Computed values

stannite Cu2CdSnSe4 in I-42m, No. 121, Mn-on-Sn substitution (Mn_Sn), 1 in 4 / DFT (PBEsol) / net spin magnetic moment per cell: 2.976 Bohr magnetons / highest spin magnetic moment among all atomic sites: 3.496 Bohr magnetons